Computed values

[DFT-r2SCAN] BaY2S3 (P-3m1), Ta substituting for Y, 1 in 8: near-Fermi-level density of states (DOS, window half-width ≈ 0.4 eV) = 0.373 states/eV per atom
[DFT-PBEsol] PtPdAg14 (Amm2), neutral Ag vacancy (site 4 of 7), 32-atom cell: near-Fermi-level density of states (DOS, window half-width ≈ 0.4 eV) = 0.319 states/eV per atom
[r2SCAN+D4] Ag4Zn3 (Cmmm, #65), neutral vacant Ag site (VAg) (15-fold site), 28-atom cell: near-Fermi-level density of states (DOS, window half-width ≈ 0.4 eV) = 0.308 states/eV per atom
[GFN1-xTB (tight binding)] Ge2Si13C (Cm, #8): near-Fermi-level density of states (DOS, window half-width ≈ 0.4 eV) = 0.092 states/eV per atom
[r2SCAN+SOC] famatinite (Cu3SbS4), Zr on the Sb site (ZrSb), 1 in 4: near-Fermi-level density of states (DOS, window half-width ≈ 0.4 eV) = 0.383 states/eV per atom
[OFR2] NbRhPtCu (I-4m2), Pd substituting for Rh, 1 in 8: near-Fermi-level density of states (DOS, window half-width ≈ 0.4 eV) = 0.426 states/eV per atom
[DFT-PBEsol] Ba3ZrRu2O9 (P63/mmc), Cl substituting for O (next to 2 Ru), 1 in 18: near-Fermi-level density of states (DOS, window half-width ≈ 0.4 eV) = 0.460 states/eV per atom
[HSE12s] ZrIrP (Pnma, #62): near-Fermi-level density of states (DOS, window half-width ≈ 0.4 eV) = 0.163 states/eV per atom
[DFT-PBEsol] MgCu2O3 (Pmmn, #59), Ga on the Mg site (GaMg), 1 in 8: near-Fermi-level density of states (DOS, window half-width ≈ 0.4 eV) = 0.398 states/eV per atom
[N12] Ca3Ag2Zn7 (C2/m, #12), neutral vacant Ca site (VCa) (20-fold site), 36-atom cell: near-Fermi-level density of states (DOS, window half-width ≈ 0.4 eV) = 0.461 states/eV per atom
[vdW-DF-C09] Ge3 Sc5 (P6_3/mcm), sodium replacing scandium (15-fold site), 1 of 20 replaced: near-Fermi-level density of states (DOS, window half-width ≈ 0.4 eV) = 0.663 states/eV per atom
[DFT-PBEsol] IrCoNiAl3 (Amm2): near-Fermi-level density of states (DOS, window half-width ≈ 0.4 eV) = 0.485 states/eV per atom, spin polarisation near the Fermi level = 1.25 %, maximum site-projected spin moment = 0.291 μ_B
[BEEF-vdW] TiNb2WAl12 (Cmm2, #35), neutral interstitial H (H_i), 48-atom cell: near-Fermi-level density of states (DOS, window half-width ≈ 0.4 eV) = 0.224 states/eV per atom
[DFT-HSE06] Zr2CuS4 (I41/amd), Cd substituting for Cu, 1 in 4: near-Fermi-level density of states (DOS, window half-width ≈ 0.4 eV) = 0.315 states/eV per atom
[DFT-r2SCAN] bismuth oxytelluride (I4/mmm, #139), Cu on the Bi site (CuBi), 1 in 10: near-Fermi-level density of states (DOS, window half-width ≈ 0.4 eV) = 0.170 states/eV per atom, spin polarisation near the Fermi level = -9.38 %, total spin magnetic moment of the cell = 1.001 μ_B, maximum site-projected spin moment = 0.624 μ_B
[DFT (LDA)] MoVS2Se2 (P-6m2, #187): near-Fermi-level density of states (DOS, window half-width ≈ 0.4 eV) = 0.512 states/eV per atom, spin polarisation near the Fermi level = -6.01 %, maximum site-projected spin moment = 0.423 μ_B